[r²SCAN] Nb₂Ca₄O₉ (No. 165): theoretical energy gap = 4.38 eV
[r²SCAN] TlNbSe2 (P-6m2), (0001) surface: E_vac − EF = 2.83 eV
[r²SCAN] SrLiBS₃ (No. 62): total magnetic moment per atom = 0.00 μB per atom
[r²SCAN] PbTe₂ (No. 140), (101) surface: surface energy per unit area = 0.22 J m-2